BeInP (space group P4/nmm) by LDA (remark: doubtful: it includes the strain energy of another functional's geometry) => formation energy per atom -0.09 eV atom⁻¹